Computed values

Crystal & Symmetry & Functional & Result \\
\hline
Ga$_{2}$CuHf & P4/mmm & r2SCAN & number of electrons in occupied 5d states per Hf atom 3.4; centroid of the occupied Hf 5d PDOS (E$_{F}$ = 0) -2.55 eV; number of electrons in occupied 3d states per Cu atom 9.7; centroid of the occupied Cu 3d PDOS (E$_{F}$ = 0) -3.15 eV; number of electrons in occupied 4s states per Ga atom 1.1; centroid of the occupied Ga 4s PDOS (E$_{F}$ = 0) -6.84 eV \\
RbTl2BiF6 & P21/c & r2SCAN & mean Bader basin volume V$_{Bader}$ of Rb 26.5 Å3; mean Bader basin volume V$_{Bader}$ of Tl 31.5 Å3; mean Bader basin volume V$_{Bader}$ of Bi 17.6 Å3; mean Bader basin volume V$_{Bader}$ of F 17.6 Å3 \\
InMnSr$_{2}$Te$_{5}$ & Cmc2$_{1}$ & r2SCAN+rVV10 & Sr 4d projected DOS at the Fermi level (states/eV per Sr atom) 0.030; Mn 3d projected DOS at the Fermi level (states/eV per Mn atom) 0.16; In 5s projected DOS at the Fermi level (states/eV per In atom) 0.003; In 5p projected DOS at the Fermi level (states/eV per In atom) 0.016; Te 5s projected DOS at the Fermi level (states/eV per Te atom) 0.004; Te 5p projected DOS at the Fermi level (states/eV per Te atom) 0.26 \\
MgCuSi$_{2}$O$_{6}$ & C2/c & r2SCAN+U & site-averaged Cu spin moment (incl. induced contributions) 1 Bohr magnetons \\
Sn$_{2}$CaBa$_{2}$ & C2/m & r2SCAN & rigidity modulus 17.4 GPa; Young modulus 43.1 GPa; Poisson's ratio ν 0.24; ρ 4.65 g/cc; bulk modulus under hydrostatic loading 25.8 GPa; A^U 0.93 \\
CsYGeBr6 & P312 & r2SCAN+rVV10 & mean Bader effective charge Q$_{B}$ of Cs 0.88 e; mean Bader effective charge Q$_{B}$ of Y 2.09 e; mean Bader effective charge Q$_{B}$ of Ge 1.04 e; mean Bader effective charge Q$_{B}$ of Br -0.67 e \\
SrAgAu2Ga2 & P-3m1 & r2SCAN & ε$_{2}$^inter(0.5 eV) 18; ε$_{2}$^inter(0.75 eV) 15; ε$_{2}$^inter(1 eV) 17; ε$_{2}$^inter(1.25 eV) 22; ε$_{2}$^inter(1.5 eV) 16; ε$_{2}$^inter(2 eV) 14 \\
CrCoTeO$_{6}$ & P$\bar{3}$1c & r2SCAN+U & J$_{s}$ 0.12 T; Fermi-level spin polarization -100 % \\
CeNa$_{2}$Br$_{6}$ & P$\bar{3}$1c & r2SCAN+rVV10 shifted to the HSE06 gap & RI (long-wavelength limit) 1.90; ε$_{inf}$ 3.61; RI at 589 nm 2.02; long-wavelength birefringence 0.019; birefringence Δn at 589 nm 0.023; direct absorption edge (α = 1 μm⁻¹) 2.85 eV \\
Sc$_{2}$CaPo$_{4}$ & P2/m & r2SCAN+rVV10 & CBM effective mass 0.47 m_0 \\
AgKCsSb & P2$_{1}$/m & HSE06 & computed smallest direct band-gap energy E$_{g}$,dir 1.63 eV; computed band gap including spin-orbit coupling 1.48 eV; computed lowest direct bandgap including spin-orbit interaction 1.59 eV \\
Nd3FeO6 & Cmc21 & r2SCAN+U & valence band edge splitting ΔE$_{v}$ between spin channels 0.25 eV; spin splitting between the conduction band edges 1.22 eV \\
HfCr$_{2}$CaO$_{6}$ & R3 & r2SCAN+U shifted to the HSE06 gap & direct absorption edge (α = 1 μm⁻¹) 4.66 eV; computed onset energy in excess of the band gap E$_{g}$ 0.07 eV; direct absorption edge (α = 10 μm⁻¹) 4.74 eV; linear absorption coefficient (direct transitions, 589 nm) 0.00 per μm; η$_{max}$ of an ideal 0.5 μm thick solar cell (direct transitions only) 0.0 % \\
V$_{2}$EuCa$_{2}$O$_{8}$ & R$\bar{3}$m & r2SCAN shifted to the HSE06 gap & n$_{⊥c}$ (λ = 589 nm) 0.76; c-axis refractive index at 589 nm 1.70 \\
Bi$_{2}$Y$_{3}$Se & P$\bar{3}$m1 & r2SCAN+rVV10 & mean Bader basin volume V$_{Bader}$ of Y 17.1 Å3; mean Bader basin volume V$_{Bader}$ of Bi 43.0 Å3; mean Bader basin volume V$_{Bader}$ of Se 34.1 Å3 \\
PtCaO$_{3}$ & P6$_{3}$22 & r2SCAN & CBM effective mass 2.50 m_0 \\
KNa(OH)2 & I4/mcm & r2SCAN with spin–orbit coupling & SOC-induced valence-band spin splitting 0.00 meV; k-linear spin-splitting coefficient of the valence band 0.00 eV Å; conduction band spin-splitting energy 0.00 meV; SOC-induced spin-splitting parameter α (conduction band) 0.00 eV Å \\
SnRhTi & Cm & r2SCAN & Pugh's ductility index (B/G) 2.34; longitudinal sound velocity v$_{L}$ 5.21 km/s; shear sound velocity 2.72 km/s; mean acoustic wave velocity 3.04 km/s; Debye temperature (Θ$_{D}$) 342 K; lower limit of lattice thermal conductivity 0.85 W m⁻¹ K⁻¹ \\
CaSnP$_{2}$O$_{8}$ & P$\bar{3}$ & r2SCAN & number of electrons in occupied 5s states per Sn atom 0.6; band center ε_5s − E$_{VBM}$ of occupied Sn states -8.43 eV; number of electrons in occupied 5p states per Sn atom 0.9; band center ε_5p − E$_{VBM}$ of occupied Sn states -6.01 eV; number of electrons in occupied 3p states per P atom 1.1; band center ε_3p − E$_{VBM}$ of occupied P states -5.05 eV \\
Ni5HfO4(BO3)2 & Pnma & r2SCAN+U & splitting between the top valence band and the next same-spin band 0.02 eV \\
Bi$_{2}$Se$_{2}$IBr & P3m1 & r2SCAN+rVV10 shifted to the HSE06 gap & computed onset energy in excess of the band gap E$_{g}$ 0.11 eV; direct absorption edge (α = 10 μm⁻¹) 2.50 eV; linear absorption coefficient (direct transitions, 589 nm) 2.0 per μm; η$_{max}$ of an ideal 0.5 μm thick solar cell (direct transitions only) 22.8 % \\
Bi$_{3}$LiO$_{4}$I$_{2}$ & Amm2 & r2SCAN shifted to the HSE06 gap & a-axis refractive index at 589 nm 2.61; refractive index along the b axis at 589 nm 2.63; c-axis refractive index at 589 nm 2.47 \\
Zr3PdAl3Si2 & P-62m & r2SCAN & product of resistivity and electron mean free path along the least favourable axis 23.1 ×10⁻¹⁶ Ω m²; transport spin polarisation 11 % \\
GaNa$_{6}$P$_{3}$ & P$\bar{1}$ & r2SCAN & effective mass of holes at 6° to the a-axis 1.3 m_0; m$_{h}$* (10° from b*) 3.0 m_0 \\